Computed values

With DFT-r2SCAN, we obtain for an O atom (bonded to 3 In at 2.11 to 2.13 Å) in In₂O₃ (amorphous) (undefected host, quenched structure no. 3) (remark: such values missed their lab check; a learned potential made the glass) a ¹⁷O quadrupolar coupling constant C_Q of 2.54 MHz and a quadrupole asymmetry parameter η of 0.76.

Calculations on solid Ti(C7H7)(C5H4Me) (C7H7 has SMILES C1=CC=C[CH-]C=C1) (hypothetical P21/c molecular crystal with 4 formula units in the primitive cell, packing taken from the Zr analog) with r2SCAN+rVV10//rev-vdW-DF2 (remark: the same calculation in rev-vdW-DF2 missed its lab check on differences between like compounds) yield an E_sub (no ZPE or thermal corrections) of 107.7 kJ mol⁻¹ and a molar sublimation enthalpy Δ_subH_m(298 K) of 102.0 kJ mol⁻¹.